With PBEsol+DMFT at 600 K with a fixed double counting, we obtain for cubic Laves phase Co$_2$Hf a magnetic-ion share of the DMFT DOS at the gap edge where that share is smaller (0 if gapless or if a wide band sets the gap) of 0.00 %.